Computed values

HSE06 at r2SCAN's lattice gives the B self-interstitial (B<sub>i</sub>) in BN (boron nitride) in F-43m, No. 216 (charge state +1, D<sub>2d</sub> symmetry) a mean B–N distance (defect B to 2 N neighbours) of 1.425 Å.